r2SCAN meta-GGA predicts that a Zn atom (bonded to 5 O; 3.95 Å from the defect) at interstitial H (charge -1; as a hydroxyl; nearest metals Zn at 2.5 Å, Zn at 2.7 Å, In at 2.8 Å, In at 2.8 Å and In at 3.0 Å) in a-InZnO (In:Zn = 1:1) (remark: such values missed their lab check; a learned potential made the glass; it may ionize in a larger cell; metals trap two of the electrons, and in HSE06 such forms are almost never as stable as charge +1) has an electric quadrupole interaction constant C_Q(⁶⁷Zn) of -19.7 MHz and a quadrupolar asymmetry of 0.15.

HSE06 on r²SCAN geometries gives a Zn atom (bonded to 4 O; 3.65 Å from the defect) at interstitial H (charge -1; as H on metal; nearest metals Zn at 1.6 Å, Zn at 1.8 Å, Ga at 2.9 Å, Zn at 3.2 Å and Zn at 3.3 Å) in amorphous Ga-Zn oxide (Ga:Zn = 1:1) (remark: such values missed their lab check; a learned potential made the glass; usually not the lowest form at this charge) an electric quadrupole interaction constant C_Q(⁶⁷Zn) of 20.6 MHz.

r²SCAN+rVV10 predicts that a Cl atom (bonded to Mo) of intact adsorbed MoCl5 on clean Ta(110) surface (coverage 0.81 per nm²) (remark: at best metastable, as a reacted form is lower) has a bond distance R(Cl–Mo) of 2.37 angstrom and a z coordinate relative to the highest non-hydrogen atom of the slab without adsorbate of 4.3 angstrom.

r²SCAN+rVV10 predicts that the band of the scissor of CH2 bonded to C and N (mixed with the antisymmetric deformation of CH3 bonded to N; antisymmetric deformation of CH3 bonded to C; 4 modes per cell) at the reacting site after the step Hf(NEtMe)4 → Hf(NEtMe)3* + NEtMe* on bare Ge(100), with buckled dimers (p(2×2)) (1.3 nm² cell) (remark: not checked against measurements; the product may have lower forms) has an out-of-plane IR intensity per cell of 3.2 km/mol.

LAK on r²SCAN geometries predicts that cubic SrTiO3 (Pm-3m) with Ta on 3.7% of the Ti sites (6.2×10²⁰ cm⁻³) (periodic array of neutral dopants, at the undoped r2SCAN lattice, no spin-orbit coupling) (remark: not checked against measurements; forms that distort the whole host were lower) has a VBM shift upon doping, with host-core alignment of -0.047 eV, a band-unfolding weight of the VBM state of 100 %, a Ta contribution to the valence band maximum of 0.0 %, a change in CBM energy due to doping, with the host atom cores as reference of 0.031 eV, a Bloch spectral weight of the CB edge of 99 % and a tantalum character of the conduction band edge of 2.0 %.

GGA-PBEsol predicts that the band of the symmetric Ru-N stretch of NH2 bonded to two Ru (2 modes per cell) at the reacting site after the step N2H4 → NH2* + NH2* (N2H4 dissociates at its N-N bond) on clean Ru(0001) surface (1.0 nm² cell) (remark: not checked against measurements; the product may have lower forms) has an out-of-plane IR intensity per cell of 0.5 km/mol.

HSE06 hybrid DFT gives interstitial F in zinc-blende ZnSe in F-43m (in the lowest form on its migration path) (remark: not checked against measurements) a relaxation volume in charge state -1 with the Fermi level at the valence band maximum of 5.3 Å^3 and a defect relaxation volume in charge state -1 at E<sub>F</sub> = E<sub>CBM</sub> of -6.3 Å^3.

transition-state theory on rev-vdW-DF2//r²SCAN+rVV10 predicts that the reaction Cl* + H* → HCl(g) (recombinative desorption) at two bonded surface atoms (In-Cl and P-H) on otherwise clean InP(110) surface (1.47 nm² cell) (remark: r2SCAN+rVV10 missed its lab check on barriers; the products lie above the transition state) has a lg(k/s⁻¹) at 400 °C of 4.0, a lg(k/s⁻¹) at 550 °C of 5.6 and a lg(k/s⁻¹) at 700 °C of 6.8.

PBEsol on rescaled r²SCAN geometries predicts that one chlorine atom introduced into the amorphous Al<sub>60</sub>Ti<sub>40</sub> structure (in one cell, at the most stable site, with nearby atoms Ti 2.34, Ti 2.34, Ti 2.45, Ti 2.63, Al 2.66 Å away, without zero-point energy) (remark: not checked against measurements; a most stable site has a host atom moved to another place, and a lower one may have been missed; a learned potential made the glass) has an E<sub>sol</sub> (most stable site, per atom, vs. Cl<sub>2</sub> gas) of -0.78 eV.

B3LYP-D4/C-PCM predicts that the intermediate in the aqueous cleavage of the B-O bond of B(OH)2-OSi(OH)3 (a cluster model of borosilicate glass) by H3PO4 (no further explicit waters, etchant at 1 mol/L, associative path; at this point: adduct) has a distance between the central B and the leaving O of 1.655 angstrom.

r²SCAN+rVV10 predicts that the reaction O-H* + O-TiCl3* → (O)2TiCl2* + HCl (later ligand exchange; following O-H* + TiCl4 → O-TiCl3* + HCl; the grafted Ti is bonded to one O and one OH of the surface) on amorphous InGaZnO<sub>4</sub> surface with 6.9 OH groups per square nanometer (1.16 nm² cell) (remark: one patch of a glass that a learned potential made; so low a frequency is only rough) has a transition-state ν<sub>imag</sub> (lower bound) of 67 cm^-1.

rev-vdW-DF2 predicts that the dissociation of adsorbed TiF<sub>3</sub> into adsorbed TiF<sub>2</sub> and F on Si/Ti-terminated C54 TiSi<sub>2</sub>(131) (a < b < c setting) (remark: this method puts whole depositions too far uphill) has a reaction energy with each species adsorbed separately of -0.05 eV.

r2SCAN meta-GGA predicts that a defect pair of B on the N site and N on the B site in h-BN (at the measured lattice, charge 0, C1 but nearly Cs symmetry, atom: the defect's N, with 2 B and 1 N as neighbours) has a maximum eigenvalue of the atom's 3×3 on-site Hessian block (all other atoms frozen) of 87.0 eV/Å², a self-force constant along the middle principal axis with the rest of the lattice frozen of 39.1 eV/Å² and an on-site IFC (softest axis, other atoms fixed) of 6.62 eV/Å².

PBE0-D3(BJ)//ωB97X-D3(BJ) predicts that the gas-phase ligand-exchange reaction SiF<sub>4</sub> + AlI<sub>3</sub> → SiF<sub>3</sub>I + AlFI<sub>2</sub> (remark: not checked against measurements; the saddle lies below the separated products) has a singlet TS enthalpy relative to isolated reactants (T = 298 K) of 38.4 kJ/mol.

HSE06 ΔSCF on r²SCAN geometries predicts that a defect pair of a substitutional Ga impurity at the Si site and a substitutional P impurity at the Si site in 4H-SiC (4H polytype, charge 0, on the Si site with 4 C at 1.89 to 1.90 Å and the Si site with 4 C at 1.88 to 1.89 Å, atom: C with 1 P at 1.78 Å, 2 Si at 1.88 Å and 1 Ga at 2.03 Å, 1.8 Å from the defect) (remark: such values missed their lab check) has a C 1s binding energy shift with respect to the corresponding site in the pristine bulk of 0.23 eV and a C 1s core-level binding energy shift relative to the average over C sites in the perfect crystal of 0.26 eV.

HSE06 hybrid DFT gives a Ge atom (bonded to 3 Si at 2.40 to 2.55 Å; 2.0 Å from the defect's centre; 7.3 Å into the Si0.75Ge0.25 from the interface) at a Ge vacancy (charge 0; 6.3 Å into the Si0.75Ge0.25 from the interface) in a stack of SiO<sub>2</sub>/Si<sub>0.75</sub>Ge<sub>0.25</sub>(001) strained to Si (remark: one small model of the interface; the alloy is an ordered stand-in) a ground-state intrinsic atomic orbital (IAO) charge on the germanium atom of -0.12 e.

r2SCAN meta-GGA gives a defect pair of a substitutional Si impurity at the Sb site and a Sb monovacancy in cubic GaSb (charge +2, Cs symmetry, local vibrational mode: the 2nd highest of 3) a harmonic vibrational frequency of 367 cm^-1, an ω<sub>harm</sub> (64-site cell, 1 k-point) of 362 cm^-1 and a wavenumber ν̃ in the harmonic approximation (Si-30 replacing Si-28 on the defect's Si site) of 357 cm^-1.

r²SCAN with semicore states predicts that a Ga atom (bonded to 4 O at 1.81 to 1.87 Å) (the 2nd highest in coupling of 3 such) in amorphous In-Ga-Zn-O (In:Ga:Zn = 1:4:1) (defect-free, quenched sample 6) (remark: such values missed their lab check; a learned potential made the glass; the sign means little, as η is near 1) has a ⁷¹Ga QCC (C_Q) of -12.2 MHz.

HSE06 hybrid DFT gives Hg on C's site in C in Fd-3m (charge -1, spin 1/2, about C3v symmetry, nucleus: C with 4 C at 1.52 to 1.54 Å, 3.67 Å from the atom with the most spin, mean of 3 alike) a ¹³C isotropic hyperfine parameter a<sub>iso</sub> of 6.49 MHz, a dipolar part of the ¹³C hyperfine interaction, (A∥ − A<sub>iso</sub>)/2 of 1.19 MHz, a net spin within the atom's Voronoi cell of 0.007 electrons, a N<sub>s</sub>↑ − N<sub>s</sub>↓ in the atom's PAW sphere of 0.001 electrons and a net p-electron spin within the atom's projector augmented-wave sphere of 0.005 electrons.

optB88-vdW//rev-vdW-DF2 gives Ni* on Si-terminated NiSi<sub>2</sub>(111) with Cl preadsorbed at a coverage of 5.2 nm⁻² (1.15 nm² cell) (remark: the same calculation in rev-vdW-DF2 missed its lab check on clean surfaces) an E<sub>f</sub> vs. bulk Ni of -0.44 eV and an adsorption energy relative to that on the clean surface (positive = destabilized) of -0.21 eV.

RPBE//rev-vdW-DF2 gives the reaction cyclo[C(CC)CHCHCHCH]* → cyclo[C(CC)CCHCHCH]* + H* on Al/Ru-terminated RuAl(110) (remark: not checked against measurements) a reaction energy with each species adsorbed separately of -0.01 eV.

B3LYP-D4/C-PCM predicts that the aqueous oxidation of the Si-H bond of Si(SiH3)(CH3)(OH)-H (a cluster model of silicon with carbon) by peracetic acid (3 further explicit waters, etchant at 1 mol/L, multistep oxidation) (remark: this method missed its lab check) has an increase in Gibbs energy at 25 °C across the pair of points setting the barrier in ωB97M-V of 91.3 kJ/mol.

harmonic transition-state theory on rev-vdW-DF2 gives the reaction Al(EtCp)Cl* → Al(EtCp)* + Cl* on Al/Co-terminated CoAl(110) (remark: this method missed its lab check on barriers; an adsorbate's ring lies on the surface, and has nearly left its metal; the barrier may be too low, as DFT didn't follow the whole path) a log₁₀ of the forward rate constant k<sub>f</sub> (s⁻¹) at 200 °C of 3.1, a log₁₀ of the forward rate constant k<sub>f</sub> (s⁻¹) at 300 °C of 4.7 and a log₁₀ of the forward rate constant k<sub>f</sub> (s⁻¹) at 400 °C of 5.8.

PW6B95-D3(BJ)//ωB97X-D3(BJ) predicts that the entrance-channel complex of the gas-phase Hf(CH<sub>3</sub>O)<sub>4</sub> + Cl → Hf(CH<sub>3</sub>O)<sub>3</sub>(HCHO) + HCl abstraction (doublet) (remark: not checked against measurements) has a 298 K enthalpy referenced to the isolated reactants of -89.5 kJ/mol.

a mean-field microkinetic model on rev-vdW-DF2 (worse than guessing on published processes) gives W(CO)<sub>6</sub> + NH<sub>3</sub> + H<sub>2</sub> thermal ALD of W on an W(110) substrate, reactants dosed in the order listed (doses: 10 Pa for 2 s then 100 Pa for 10 s then 100 Pa for 10 s, with 5 s purges) (remark: this model missed its lab check; the model has no sink for the precursor's carbon, so any that stays limits growth; saturation is unsure, as dense layers rebuild the surface; no growth of W, with solid WC favoured; that may be false, as this functional puts deposition too far uphill) a net W growth per cycle at 400 °C of 0.00 atoms/nm².

PBE0-D3(BJ) on r²SCAN+rVV10 geometries predicts that one Ar atom in amorphous Sc<sub>2</sub>O<sub>3</sub> network (at one cell's lowest site, centred 2.34 Å from the nearest atom of the undisturbed glass, closest contact Ar to Sc 2.56 Å) (remark: not checked against measurements; a learned potential made the glass) has a solution energy (relative to the free gas, negative if bound) of 1.54 eV.

HSE06 hybrid DFT predicts that a defect pair of a substitutional N atom and a substitutional S atom in diamond cubic Si (charge 0, spin 1/2, about C3v symmetry, nucleus: Si with 1 S at 2.31 Å and 3 Si at 2.33 to 2.35 Å, with the most spin, mean of 3 alike) (remark: the cell is far too small for this state; sensitive to the k-mesh) has a net spin within the atom's Voronoi cell of 0.063 electrons, a N<sub>s</sub>↑ − N<sub>s</sub>↓ in the atom's PAW sphere of 0.002 electrons, a net p-electron spin within the atom's projector augmented-wave sphere of 0.018 electrons and a N<sub>d</sub>↑ − N<sub>d</sub>↓ in the atom's PAW sphere of 0.001 electrons.

optB88-vdW//rev-vdW-DF2 gives SiH<sub>4</sub>* dissociation to SiH<sub>3</sub>* and H* on the Co/Si-terminated CoSi(100) surface at a preadsorbed PF<sub>3</sub> coverage of 4.3 nm⁻² (1.17 nm² cell) (remark: the same calculation in rev-vdW-DF2 missed its lab check on clean surfaces' barriers) a barrier height from the adsorbed reactant to the transition state of 0.16 eV, an E<sub>a</sub> of the reverse step, with the products adsorbed apart as the reference of 0.12 eV and a saddle-point energy with respect to the gaseous reactant of -0.86 eV.

PBEsol ΔSCF on r²SCAN+rVV10 geometries predicts that an N atom (in C6H19AlN3; bonded to H, 2 C and Al; donating an H bond to O) of reacted Al(NMe2)3 (turned into C6H19AlN3 (with H from the slab, on Hf and O)) on amorphous HfO<sub>2</sub> with a surface OH density of 6.7 nm⁻² (coverage 0.84 per nm²) (remark: not checked against measurements; one small patch, and a learned potential made the glass; other products may be lower) has a N 1s binding energy shift relative to N bonded to 2 C and Al in gas-phase Al(NMe2)3 of 1.71 eV.

r²SCAN+rVV10 predicts that the band of the rock of CH3 bonded to N (mixed with the antisymmetric deformation of CH3 bonded to N; the highest in wavenumber of 3 such; one mode per cell) at the reacting site after the step N-H* + Mo(NtBu)2(NMe2)2 → N-Mo(NtBu)2(NMe2)* + HNMe2 on β-Si<sub>3</sub>N<sub>4</sub>(0001) functionalized with NH<sub>2</sub> at 6.0/nm² and NH at 6.0/nm² (1.5 nm² cell) (remark: not checked against measurements; the product may have lower forms) has an out-of-plane IR intensity per cell of 1.0 km/mol.

ωB97M-V/C-PCM//B3LYP-D4 predicts that wet etching of the Si-N bond in Si(NH<sub>2</sub>)<sub>2</sub>-NH of the ring cluster Si(NH<sub>2</sub>)<sub>2</sub>NH(SiH<sub>2</sub>NH) (silicon nitride model) by HF and H<sub>3</sub>O⁺ (3 further explicit waters, etchant at 1 mol/L, its parts already together, associative path) (remark: this method missed its lab check; ωB97M-V's Si-N barriers are far below those from measured etch rates) has a maximum Gibbs energy rise from the reactants or any on- or off-path minimum to a later transition state at 25 °C of 17.6 kJ/mol.

rev-vdW-DF2 gives an ordered monolayer of the phosphonic acid C11H23O3P (R-PO(OH)2 → RPO3H* + H*, R = undec-10-enyl, H* on a surface anion) on bare rutile TiO2(110) (2.61 molecules per nm², 1 per cell) (remark: this kind of calculation missed its lab check; sensitive to the slab's thickness; such changes were mostly too negative) a coating-induced work function change Δφ from the vacuum level shift under flat-band conditions of -1.02 eV.